First-principles data

Q: What does r2SCAN+rVV10//rev-vdW-DF2 give for the reaction Mo((CH3)3CN)2(N(CH3)2)2* → Mo((CH3)3CN)2(N(CH3)2)* + N(CH3)2* on Mo(110) precovered with 9.1 NH per nm² (periodic surface cell of 1.75 square nanometres) (remark: the same calculation in rev-vdW-DF2 missed its lab check on clean surfaces' barriers; the layer rearranges into a higher form than its reference, and a lower one may exist; it binds differently on the clean surface)?
A: The transition-state destabilisation relative to the clean surface, both energies referenced to the gas (positive = less stable) is 3.73 eV.